| Formula | System | Theory | Remark | C 1s binding energy shift relative to C bonded to H, 2 C and Hf in gas-phase HfCp(NMe2)3 [eV] |
|---|---|---|---|---|
| α-cristobalite SiO2(101) with 4.9 single silanols per nm² | C atom (in C7H14HfN3; bonded to H, 2 C and Hf; one of 5 alike) of the adsorbed product of the step O-Hf(C5H5)(NMe2)2* + N2H4 → O-Hf(C5H5)(NMe2)(NHNH2)* + HNMe2 (earlier: HfCp(NMe2)3 binds at O-H and loses NMe2 as HNMe2), coverage 0.61 per nm² | PBEsol ΔSCF on r²SCAN+rVV10 geometries | not checked against measurements; the product may have lower forms | 0.55 |